First-principles data

Within DFT (PBEsol), Mg3HgS2SeTe (space group Cm) is found to have an electron effective mass of 0.15 m_e. CsRbLi2Hg2Se4 (space group Cmm2, #35) was studied in PET-MAD-S 1.6 (machine-learned potential), where its formation enthalpy equals -1.0 eV/atom.